- NaCl-type LaAs: PBEsol mean linear thermal expansion at 300 K in the full quasi-harmonic approximation by PBEsol 10.0 10⁻⁶/K, share of the other modes' expansion at 300 K that stiffening modes cancel, by PBEsol 1 %
- Mn3CuAg (P4/nmm): r2SCAN net moment 0.0 μB/atom
- Cd$_{2}$AsI (I$\bar{4}$2d): r²SCAN+rVV10 volume 33 Å³/atom
- K$_{2}$ZnSiSe$_{4}$ (I$\bar{4}$): the Wannier-Mott model (on r²SCAN's masses and permittivity) radius of the exciton by the Wannier-Mott model 12.1 Å, binding energy of the exciton by the Wannier-Mott model 0.125 eV
- Cs$_{3}$PO$_{4}$ (Pmmn): r2SCAN electronic permittivity 2.74, lowest optical vibration at Γ 41 cm⁻¹, highest vibration at Γ, with the longitudinal shift 1045 cm⁻¹
- Hf3Zr3CoIn2 (P-62m): r2SCAN calculated band gap 0.0 eV
- LuCoSi$_{3}$ (Cmmm): r2SCAN density 6.77 g/cm³, energy above competing phases 10 meV/atom, cohesive energy 5.21 eV/atom, states at Fermi level 0.44 per eV per atom
- AlVO$_{4}$ (P2/c): r²SCAN+rVV10 lowest optical vibration at Γ 133 cm⁻¹, highest vibration at Γ, with the longitudinal shift 877 cm⁻¹, mean frequency of the polar vibrations 281 cm⁻¹
- Ca$_{2}$Pt$_{3}$Si$_{5}$ (Ibam): r2SCAN volume 17 Å³/atom
- BeCO3 (Ama2): r2SCAN energy of formation -2.0 eV/atom; vs experiment: BeCO3 (phase not stated): formation enthalpy -234.6 kcal/mol (298 K)
- LaO(OH) (Pmn2$_{1}$): r2SCAN volume 13 Å³/atom
- Pt$_{2}$TeI$_{2}$ (I$\bar{4}$m2), temperature: 300, doping: 19: a constant relaxation time in r²SCAN with spin-orbit coupling Seebeck coefficient with 10¹⁹ electrons per cm³ at 300 K from the bands alone -250 μV/K, Seebeck coefficient with 10¹⁹ holes per cm³ at 300 K from the bands alone 465 μV/K
- NaGaS2 (Pna21): r2SCAN volume 23 Å³/atom
- Be$_{3}$AsP (I2$_{1}$2$_{1}$2$_{1}$): an independent-particle absorption spectrum (r²SCAN+rVV10, shifted to HSE06's gap) photon energy at which absorption reaches 1 per μm 2.25 eV, electronic permittivity by independent particles 9.61, spread of the onset of absorption between polarisations 0.61 eV, calculated height of the onset of absorption above the band gap 0.98 eV
- beta-GaS (P6$_{3}$/mmc): r2SCAN (remark: without LO-TO splitting) top optical phonon 362 cm-1; vs experiment: highest zone-centre phonon 357.6 cm⁻¹ (β, 298 K, A1g mode, Raman)
- Sr$_{2}$GaNbO$_{6}$ (Fm$\bar{3}$m): r2SCAN net moment 0.0 μB/atom